Relaxed structures from a DFT study of Ta(NtBu)(NEt2)3 adsorbed on bare GaAs(110)

They can include metastable forms and reference structures, such as a clean host or a free molecule. Learned potentials proposed many of the starting structures, and made any amorphous part.

A slab (As40C16Ga40H39N4Ta), relaxed in r2SCAN+rVV10 with the first 32 atoms held:
140
Lattice="13.8337 0 0 -4.6112 13.0425 0 0 0 32" pbc="T T F"
As 2.446 0.716 5
As 9.363 0.716 5
As 4.752 3.977 5
As 11.668 3.977 5
As 0.14 7.237 5
As 7.057 7.237 5
As 2.446 10.498 5
As 9.363 10.498 5
Ga 2.629 3.032 5.671
Ga 9.546 3.032 5.671
Ga -1.982 6.292 5.671
Ga 4.935 6.292 5.671
Ga 0.324 9.553 5.671
Ga 7.24 9.553 5.671
Ga -4.287 12.814 5.671
Ga 2.629 12.814 5.671
Ga 3.428 0.021 7.158
Ga 10.345 0.021 7.158
As 5.744 0.83 7.238
As 12.66 0.83 7.238
Ga 5.734 3.282 7.158
Ga 12.651 3.282 7.158
As 1.132 4.09 7.238
As 8.049 4.09 7.238
Ga 1.123 6.543 7.158
Ga 8.039 6.543 7.158
As 3.438 7.351 7.238
As 10.355 7.351 7.238
Ga 3.428 9.803 7.158
Ga 10.345 9.803 7.158
As -1.173 10.612 7.238
As 5.744 10.612 7.238
Ga 6.914 0.022 9.237
As 2.328 0.803 9.225
As 9.227 0.836 9.223
Ga 2.348 3.262 9.209
As 4.675 4.056 9.249
As 11.511 4.066 9.207
Ga 4.629 6.51 9.211
Ga 11.502 6.52 9.24
As -0.011 7.329 9.217
As 6.95 7.311 9.245
Ga -0.012 9.785 9.229
Ga 6.923 9.773 9.225
As 2.303 10.605 9.21
As 9.248 10.569 9.233
Ga -4.605 13.026 9.216
Ga 9.176 3.295 9.313
As 1.117 4.092 11.146
As 5.756 0.847 11.244
As 12.654 0.814 11.183
Ga 12.659 3.256 11.212
As 3.399 7.368 11.151
Ga 3.424 9.81 11.247
As -1.18 10.614 11.229
As 5.717 10.66 11.168
Ga 3.448 0.026 11.288
Ga 10.322 0.068 11.29
Ga 1.109 6.54 11.263
Ga 8.019 6.501 11.339
As 10.35 7.321 11.263
Ga 10.346 9.774 11.31
Ga 5.792 3.308 11.352
As 8.137 4.053 11.437
Ga 2.557 3.03 12.73
Ga 4.837 6.319 12.739
Ga 7.178 9.612 12.741
Ga -1.91 6.263 12.777
Ga 0.344 9.556 12.762
Ga -4.3 12.803 12.752
Ga 2.649 12.811 12.794
Ga 9.554 3.13 13.345
As 2.427 0.719 13.422
As 11.869 3.936 13.387
As 4.63 4.017 13.43
As 0.185 7.248 13.447
As 6.916 7.322 13.413
As 2.472 10.478 13.412
As 9.318 10.493 13.444
As 9.384 0.671 13.47
H 9.637 6.056 14.13
H 12.444 0.952 14.457
H 7.455 4.869 14.483
H 6.221 0.528 14.819
H 7.031 3.192 14.787
C 7.553 4.053 15.21
C 9.667 6.138 15.219
H 0.032 1.597 15.301
N 8.989 3.673 15.317
C 12.997 0.946 15.404
H 8.747 6.639 15.515
H 10.506 6.781 15.499
H 6.67 12.044 15.644
H 8.739 12.975 15.607
H 4.786 0.047 15.735
C 5.68 0.673 15.762
H 5.373 1.721 15.797
H 10.868 4.462 15.8
C 9.823 4.78 15.879
H 2.893 11.632 16.016
H 11.933 2.53 16.323
H 5.831 4.699 16.288
C 12.101 1.46 16.522
C 6.878 4.476 16.503
N 10.802 0.796 16.618
H 5.191 12.036 16.579
C 6.224 12.383 16.589
Ta 9.278 2.039 16.754
C 6.583 0.318 16.945
N 7.794 1.093 16.863
H 9.598 4.89 16.946
H 7.329 5.375 16.927
H 1.435 11.255 16.942
C 2.335 11.874 16.921
H 6.906 3.682 17.253
H 12.647 1.406 17.476
H 6.945 10.679 17.695
H 2.952 11.626 17.787
C 6.969 11.768 17.766
H 8.017 12.073 17.791
H 11.355 3.462 18.079
C 5.836 0.636 18.245
H 4.923 0.04 18.304
H 5.556 1.691 18.283
N 9.394 2.899 18.537
H 6.506 12.062 18.711
C 10.704 3.396 18.957
H 6.459 0.403 19.111
H 7.473 2.505 19.176
H 10.613 4.428 19.319
H 7.889 4.992 19.435
C 8.395 2.892 19.603
H 11.445 1.497 19.667
C 11.389 2.532 20.009
H 12.402 2.893 20.195
C 8.133 4.264 20.212
H 8.688 2.191 20.396
H 8.988 4.64 20.776
H 7.288 4.205 20.901
H 10.852 2.549 20.958

A slab (As40C16Ga40H39N4Ta), relaxed in r2SCAN+rVV10 with the first 32 atoms held:
140
Lattice="13.8337 0 0 -4.6112 13.0425 0 0 0 32" pbc="T T F"
As 2.446 0.716 5
As 9.363 0.716 5
As 4.752 3.977 5
As 11.668 3.977 5
As 0.14 7.237 5
As 7.057 7.237 5
As 2.446 10.498 5
As 9.363 10.498 5
Ga 2.629 3.032 5.671
Ga 9.546 3.032 5.671
Ga -1.982 6.292 5.671
Ga 4.935 6.292 5.671
Ga 0.324 9.553 5.671
Ga 7.24 9.553 5.671
Ga -4.287 12.814 5.671
Ga 2.629 12.814 5.671
Ga 3.428 0.021 7.158
Ga 10.345 0.021 7.158
As 5.744 0.83 7.238
As 12.66 0.83 7.238
Ga 5.734 3.282 7.158
Ga 12.651 3.282 7.158
As 1.132 4.09 7.238
As 8.049 4.09 7.238
Ga 1.123 6.543 7.158
Ga 8.039 6.543 7.158
As 3.438 7.351 7.238
As 10.355 7.351 7.238
Ga 3.428 9.803 7.158
Ga 10.345 9.803 7.158
As -1.173 10.612 7.238
As 5.744 10.612 7.238
Ga 6.908 0.019 9.242
As 2.332 0.801 9.227
As 9.223 0.834 9.207
Ga 2.341 3.261 9.211
As 4.661 4.059 9.244
As 11.515 4.065 9.208
Ga 4.62 6.514 9.219
Ga 11.504 6.521 9.244
As -0.009 7.33 9.221
As 6.944 7.311 9.239
Ga -0.01 9.788 9.234
Ga 6.92 9.767 9.222
As 2.308 10.601 9.223
As 9.247 10.563 9.233
Ga -4.595 13.018 9.21
Ga 9.179 3.292 9.304
As 12.663 0.797 11.176
Ga 12.675 3.231 11.199
As 1.127 4.089 11.162
As 3.403 7.368 11.173
As -1.178 10.611 11.238
As 5.722 10.649 11.168
Ga 3.44 0.025 11.299
Ga 10.328 0.056 11.253
As 5.749 0.845 11.256
Ga 5.771 3.307 11.341
Ga 1.109 6.537 11.268
Ga 8.01 6.514 11.333
As 10.345 7.323 11.27
Ga 3.425 9.813 11.275
Ga 10.345 9.777 11.312
As 8.102 4.065 11.398
Ga 7.187 9.614 12.749
Ga 2.578 3.04 12.753
Ga -1.922 6.253 12.777
Ga 4.855 6.319 12.758
Ga 0.341 9.554 12.783
Ga -4.299 12.806 12.76
Ga 2.668 12.799 12.78
Ga 9.473 3.128 13.28
As 11.793 3.912 13.33
As 2.424 0.73 13.445
As 9.41 0.668 13.405
As 6.938 7.321 13.427
As 4.666 4.016 13.451
As 0.173 7.237 13.453
As 2.464 10.487 13.452
As 9.326 10.498 13.454
H 8.916 5.759 14.235
H 7.05 1.897 14.596
H 7.241 12.993 14.939
H 12.45 1.585 14.969
H 7.04 4.302 14.983
H 10.462 5.46 15.024
C 9.382 5.344 15.136
N 9.096 3.867 15.191
C 12.198 0.739 15.624
C 7.191 2.26 15.615
C 7.683 3.689 15.628
H 0.444 0.136 15.706
H -0.37 3.125 15.738
H -0.056 4.833 15.711
H 4.86 12.016 15.926
H 7.879 1.586 16.134
H 6.22 2.211 16.112
H 9.317 7.189 16.193
H 6.468 11.34 16.198
C 8.933 6.175 16.327
C 13.436 0.28 16.386
C -0.315 4.003 16.383
H 7.848 6.25 16.395
N 11.095 1.144 16.497
H -1.967 6.905 16.486
Ta 10.631 3.06 16.582
H 7.594 4.082 16.644
C 5.621 11.829 16.685
H 1.703 3.457 16.886
H 8.653 12.373 16.895
N 12.195 4.23 16.973
H -0.28 6.709 16.956
H -0.108 1.023 17.132
H 9.318 5.784 17.27
C -1.306 6.678 17.326
C 10.634 0.075 17.391
C 0.802 3.798 17.401
H 5.216 11.127 17.417
H 9.782 0.468 17.943
H 1.054 4.72 17.927
C -1.655 5.328 17.941
H 0.524 3.048 18.144
N 9.683 3.131 18.069
H -1.416 7.47 18.069
H 6.804 12.899 18.132
H 11.181 5.373 18.375
H 7.079 2.605 18.561
H -0.966 5.113 18.769
H 8.059 1.214 19.039
H 7.893 4.956 18.984
C 7.789 2.237 19.303
C 9.029 3.139 19.35
C 8.593 4.561 19.722
H 9.454 5.23 19.776
H 10.33 1.598 20.147
H 7.293 2.222 20.276
C 10.019 2.614 20.396
H 10.909 3.246 20.422
H 8.1 4.561 20.696
H 9.564 2.607 21.389

A slab (As40C16Ga40H39N4Ta), relaxed in r2SCAN+rVV10 with the first 32 atoms held:
140
Lattice="13.8337 0 0 -4.6112 13.0425 0 0 0 32" pbc="T T F"
As 2.446 0.716 5
As 9.363 0.716 5
As 4.752 3.977 5
As 11.668 3.977 5
As 0.14 7.237 5
As 7.057 7.237 5
As 2.446 10.498 5
As 9.363 10.498 5
Ga 2.629 3.032 5.671
Ga 9.546 3.032 5.671
Ga -1.982 6.292 5.671
Ga 4.935 6.292 5.671
Ga 0.324 9.553 5.671
Ga 7.24 9.553 5.671
Ga -4.287 12.814 5.671
Ga 2.629 12.814 5.671
Ga 3.428 0.021 7.158
Ga 10.345 0.021 7.158
As 5.744 0.83 7.238
As 12.66 0.83 7.238
Ga 5.734 3.282 7.158
Ga 12.651 3.282 7.158
As 1.132 4.09 7.238
As 8.049 4.09 7.238
Ga 1.123 6.543 7.158
Ga 8.039 6.543 7.158
As 3.438 7.351 7.238
As 10.355 7.351 7.238
Ga 3.428 9.803 7.158
Ga 10.345 9.803 7.158
As -1.173 10.612 7.238
As 5.744 10.612 7.238
Ga 6.907 0.023 9.242
As 2.334 0.802 9.227
As 9.225 0.829 9.211
Ga 2.339 3.261 9.21
As 4.662 4.058 9.244
As 11.506 4.068 9.206
Ga 4.623 6.513 9.216
Ga 11.504 6.523 9.243
As -0.009 7.335 9.217
As 6.948 7.301 9.244
Ga -0.011 9.791 9.233
Ga 6.923 9.758 9.22
As 2.307 10.606 9.221
As 9.245 10.57 9.232
Ga -4.595 13.026 9.213
Ga 9.173 3.287 9.308
As 1.105 4.097 11.146
Ga 10.345 0.037 11.246
As 12.665 0.81 11.178
Ga 12.652 3.25 11.208
As 3.403 7.378 11.164
As -1.181 10.617 11.235
As 5.732 10.631 11.171
Ga 3.44 0.029 11.301
As 5.753 0.845 11.26
Ga 5.767 3.309 11.345
Ga 1.109 6.543 11.262
Ga 8.019 6.496 11.341
As 10.34 7.334 11.262
Ga 3.425 9.818 11.271
Ga 10.34 9.788 11.312
As 8.11 4.045 11.418
Ga 2.549 3.046 12.731
Ga 4.858 6.338 12.748
Ga -1.938 6.272 12.777
Ga 0.338 9.556 12.774
Ga 7.198 9.597 12.759
Ga -4.311 12.818 12.777
Ga 2.678 12.784 12.771
Ga 9.493 3.079 13.301
As 9.432 0.62 13.406
As 2.419 0.741 13.44
As 11.794 3.94 13.356
As 4.619 4.042 13.422
As 0.168 7.241 13.44
As 6.958 7.299 13.441
As 2.461 10.479 13.451
As 9.328 10.503 13.459
H 6.853 1.974 14.223
H 9.005 5.683 14.409
H 12.269 0.381 14.713
H 7.005 4.324 14.761
N 8.973 3.723 15.232
H 12.577 1.999 15.294
C 6.927 2.242 15.279
C 9.359 5.173 15.315
H 10.449 5.222 15.3
C 7.5 3.63 15.451
C 12.366 0.981 15.639
H 5.916 2.209 15.687
H 7.534 1.492 15.792
H 0.643 0.645 15.921
H 6.405 11.956 15.938
H -1.235 3.876 16.056
N 11.079 0.966 16.325
H -0.038 5.917 16.398
C 13.543 0.473 16.461
H 7.283 3.981 16.461
C 8.84 5.933 16.526
H 7.767 6.116 16.466
H 4.907 12.634 16.531
H -1.752 6.289 16.594
H 9.333 6.907 16.558
H 8.86 12.444 16.651
C 5.991 12.665 16.667
Ta 10.168 2.669 16.764
C -0.911 5.741 17.027
C -1.206 4.248 17.088
H -0.24 0.995 17.419
H 9.063 5.413 17.461
H -0.374 3.724 17.577
H 6.95 0.442 17.714
N 11.353 3.91 17.733
N 8.977 2.206 17.98
H -0.705 6.159 18.013
H 6.327 2.852 18.095
C 6.33 12.227 18.086
H 7.403 12.135 18.243
H 5.868 11.26 18.303
C 7.445 0.446 18.686
H 3.622 12.736 18.677
H 5.946 12.958 18.798
C 8.022 1.832 18.995
C 6.888 2.864 19.03
C 11.226 4.375 19.11
H 7.289 3.868 19.183
H 11.401 5.456 19.15
H 6.71 0.166 19.444
H 10.192 4.216 19.414
H 6.197 2.638 19.845
H -0.624 3.85 19.843
H 11.989 2.583 20.04
C 12.161 3.661 20.078
H 9.558 1.106 20.351
C 8.718 1.801 20.362
H 9.093 2.789 20.629
H 8.014 1.481 21.134
H 11.984 4.004 21.099

A slab (As40C16Ga40H39N4Ta), relaxed in r2SCAN+rVV10 with the first 32 atoms held:
140
Lattice="13.8337 0 0 -4.6112 13.0425 0 0 0 32" pbc="T T F"
As 2.446 0.716 5
As 9.363 0.716 5
As 4.752 3.977 5
As 11.668 3.977 5
As 0.14 7.237 5
As 7.057 7.237 5
As 2.446 10.498 5
As 9.363 10.498 5
Ga 2.629 3.032 5.671
Ga 9.546 3.032 5.671
Ga -1.982 6.292 5.671
Ga 4.935 6.292 5.671
Ga 0.324 9.553 5.671
Ga 7.24 9.553 5.671
Ga -4.287 12.814 5.671
Ga 2.629 12.814 5.671
Ga 3.428 0.021 7.158
Ga 10.345 0.021 7.158
As 5.744 0.83 7.238
As 12.66 0.83 7.238
Ga 5.734 3.282 7.158
Ga 12.651 3.282 7.158
As 1.132 4.09 7.238
As 8.049 4.09 7.238
Ga 1.123 6.543 7.158
Ga 8.039 6.543 7.158
As 3.438 7.351 7.238
As 10.355 7.351 7.238
Ga 3.428 9.803 7.158
Ga 10.345 9.803 7.158
As -1.173 10.612 7.238
As 5.744 10.612 7.238
Ga 6.908 0.021 9.242
As 2.324 0.799 9.228
As 9.221 0.838 9.221
Ga 2.345 3.258 9.209
As 4.672 4.051 9.248
As 11.509 4.065 9.206
Ga 4.632 6.503 9.207
Ga 11.504 6.519 9.239
As -0.01 7.33 9.218
As 6.95 7.313 9.244
Ga -0.013 9.787 9.231
Ga 6.925 9.775 9.224
As 2.303 10.604 9.209
As 9.251 10.564 9.235
Ga 9.225 13.021 9.219
Ga 9.174 3.296 9.312
As 1.11 4.09 11.143
As 3.407 7.356 11.148
As 12.648 0.809 11.186
Ga 12.653 3.248 11.21
Ga 3.432 9.795 11.235
As -1.176 10.612 11.237
As 5.715 10.665 11.163
Ga 3.434 0.026 11.3
Ga 10.309 0.075 11.291
As 5.743 0.844 11.251
Ga 1.112 6.536 11.261
Ga 8.022 6.507 11.337
As 10.358 7.314 11.267
Ga 10.351 9.768 11.311
Ga 5.786 3.305 11.353
As 8.129 4.058 11.432
Ga 2.546 3.036 12.735
Ga 4.849 6.321 12.743
Ga 7.181 9.625 12.733
Ga -1.904 6.242 12.78
Ga 0.352 9.545 12.764
Ga -4.307 12.808 12.763
Ga 2.634 12.8 12.801
Ga 9.533 3.141 13.345
As 2.414 0.73 13.442
As 11.864 3.912 13.389
As 4.624 4.017 13.43
As 0.189 7.237 13.447
As 6.927 7.338 13.412
As 2.489 10.457 13.395
As 9.322 10.495 13.442
As 9.36 0.682 13.465
H 9.707 6.069 14.125
H 7.508 4.985 14.408
H 12.142 0.676 14.53
H 5.841 0.594 14.814
H 6.965 3.365 14.811
C 7.551 4.208 15.181
C 9.765 6.154 15.213
N 8.957 3.731 15.308
H -0.232 1.192 15.408
C 12.668 0.631 15.488
H 8.883 6.715 15.519
H 10.647 6.745 15.475
H 1.996 12.188 15.535
H 6.157 11.889 15.744
H 0.257 12.488 15.734
H 8.302 12.632 15.703
C 1.241 12.961 15.681
H 10.875 4.417 15.805
C 9.848 4.79 15.876
H 5.875 5.004 16.232
H 5.096 2.481 16.267
H 11.729 2.32 16.37
C 6.918 4.759 16.446
C 11.805 1.24 16.586
N 10.45 0.694 16.681
Ta 9.053 2.084 16.747
H 4.67 12.04 16.654
C 5.733 12.286 16.677
N 7.473 1.302 16.806
H 7.408 5.673 16.788
C 6.165 0.716 16.945
H 9.621 4.912 16.941
C 5.102 1.805 17.124
H 4.112 1.347 17.2
H 6.929 4.031 17.259
H 12.333 1.16 17.548
H 6.277 10.54 17.82
C 6.398 11.624 17.877
H 7.468 11.834 17.916
H 5.28 2.388 18.029
H 2.307 12.035 18.023
H 11.18 3.322 18.141
C 1.557 12.816 18.155
H 0.579 12.345 18.274
N 9.171 2.914 18.541
H 5.946 11.973 18.808
C 10.504 3.303 19.002
H 6.403 0.326 19.066
H 7.209 2.64 19.119
H 10.485 4.339 19.366
H 7.784 5.089 19.443
C 8.144 2.957 19.58
H 11.078 1.35 19.718
C 11.091 2.385 20.066
C 7.96 4.333 20.21
H 12.124 2.667 20.28
H 8.365 2.222 20.366
H 8.827 4.637 20.798
H 7.1 4.319 20.881
H 10.532 2.438 21.001

A slab (As40C16Ga40H39N4Ta), relaxed in r2SCAN+rVV10 with the first 32 atoms held:
140
Lattice="13.8337 0 0 -4.6112 13.0425 0 0 0 32" pbc="T T F"
As 2.446 0.716 5
As 9.363 0.716 5
As 4.752 3.977 5
As 11.668 3.977 5
As 0.14 7.237 5
As 7.057 7.237 5
As 2.446 10.498 5
As 9.363 10.498 5
Ga 2.629 3.032 5.671
Ga 9.546 3.032 5.671
Ga -1.982 6.292 5.671
Ga 4.935 6.292 5.671
Ga 0.324 9.553 5.671
Ga 7.24 9.553 5.671
Ga -4.287 12.814 5.671
Ga 2.629 12.814 5.671
Ga 3.428 0.021 7.158
Ga 10.345 0.021 7.158
As 5.744 0.83 7.238
As 12.66 0.83 7.238
Ga 5.734 3.282 7.158
Ga 12.651 3.282 7.158
As 1.132 4.09 7.238
As 8.049 4.09 7.238
Ga 1.123 6.543 7.158
Ga 8.039 6.543 7.158
As 3.438 7.351 7.238
As 10.355 7.351 7.238
Ga 3.428 9.803 7.158
Ga 10.345 9.803 7.158
As -1.173 10.612 7.238
As 5.744 10.612 7.238
Ga 13.829 0.001 9.232
As 2.32 0.804 9.231
As 9.24 0.798 9.232
Ga 2.301 3.263 9.233
Ga 9.223 3.256 9.23
As 4.625 4.068 9.224
As 11.542 4.068 9.227
Ga -2.303 6.527 9.233
Ga 4.612 6.528 9.233
As 0.021 7.325 9.23
As 6.936 7.326 9.224
Ga -0.001 9.783 9.232
Ga 6.911 9.784 9.238
As 2.322 10.582 9.233
As 9.236 10.586 9.229
Ga 2.306 13.038 9.228
As 5.743 0.828 11.216
As 12.65 0.84 11.22
As 1.122 4.094 11.223
As 8.052 4.088 11.218
As 3.447 7.35 11.231
As 10.363 7.351 11.224
As -1.175 10.61 11.226
As 5.741 10.607 11.24
Ga 3.429 0.018 11.3
Ga 10.341 0.017 11.307
Ga 5.737 3.277 11.281
Ga 12.639 3.29 11.301
Ga 1.133 6.546 11.299
Ga 8.051 6.541 11.284
Ga 3.428 9.802 11.306
Ga 10.343 9.803 11.297
Ga 2.622 3.026 12.777
Ga 9.54 3.042 12.8
Ga -1.996 6.305 12.824
Ga 4.941 6.288 12.806
Ga 7.228 9.536 12.815
Ga 0.324 9.554 12.793
Ga -4.295 12.825 12.778
Ga 2.628 12.827 12.789
As 4.749 3.957 13.427
As 7.083 7.207 13.431
As 9.354 10.515 13.441
As 2.44 0.715 13.457
As 9.36 0.723 13.468
As 11.667 3.978 13.466
As 0.15 7.237 13.453
As 2.439 10.515 13.464
H 3.947 8.051 14.588
H 9.792 7.808 14.803
H 5.534 9.641 15
H 4.303 6.443 15.312
H -2.367 7.482 15.32
H 7.755 5.095 15.412
H 10.215 6.22 15.479
H 2.72 7.214 15.531
C 10.409 7.294 15.543
C 3.794 7.402 15.457
H 6.784 3.677 15.743
H 7.156 9.562 15.709
H 9.199 3.163 16.037
C 6.091 9.595 15.958
H 6.062 11.749 16.143
C 7.44 4.421 16.215
H 4.658 3.438 16.441
H 9.688 9.846 16.35
C 4.34 8.068 16.718
N 5.766 8.371 16.668
C 5.808 10.871 16.743
C 8.665 3.732 16.804
H -2.463 9.547 16.808
H 3.762 8.978 16.927
C 10.076 7.801 16.957
C 10.331 9.31 17.048
H 4.753 10.955 17.012
H 3.898 4.87 17.135
H 9.348 4.477 17.218
N 6.678 5.194 17.195
N 8.698 7.537 17.242
C 4.489 3.982 17.372
H 8.398 3.035 17.601
Ta 7.016 7.122 17.639
H 4.142 7.395 17.564
H 6.401 10.887 17.659
H -1.811 7.276 17.77
H 10.807 5.996 17.922
H 3.899 3.344 18.034
C 5.807 4.372 18.035
C 10.967 7.074 17.972
H 10.116 9.661 18.059
H 6.342 3.463 18.343
H 5.598 4.911 18.965
H 10.737 7.409 18.985
H 4.903 9.368 19.441
H 4.817 6.888 19.512
N 6.849 7.417 19.592
H 8.729 8.171 20.078
C 5.508 7.432 20.171
H 8.866 5.709 20.338
C 4.962 8.838 20.393
C 7.915 7.63 20.566
H 3.966 8.804 20.839
C 8.442 6.32 21.139
H 5.506 6.865 21.113
H 5.611 9.411 21.057
H 7.551 8.272 21.379
H 7.642 5.748 21.613
H 9.218 6.501 21.886
